formula  case  functional  remark  result
adsorbate-free monoclinic HfO₂(-111)  reaction Hf(NMe2)4 → Hf(NMe2)3* + NMe2* (dissociative adsorption), 1.31 nm² surface cell  rev-vdW-DF2//r²SCAN+rVV10  not checked against measurements  binding energy before reaction (negative if bound) -3.16 eV; product energy referenced to the separated reactants, at the energetically preferred site found -3.45 eV
amorphous In-Ga-Zn oxide (In:Ga:Zn = 1:1:2)  In atom (bonded to 6 O; 2.71 Å from the defect) at interstitial H (charge +1; as a hydroxyl; nearest metals Zn at 2.2 Å, Zn at 2.4 Å, Zn at 2.5 Å, Ga at 2.5 Å and In at 2.7 Å)  r²SCAN  such values missed their lab check, which had only other elements; a learned potential made the glass  ¹¹⁵In nuclear quadrupole coupling constant (C_Q) 205 MHz; quadrupolar asymmetry 0.44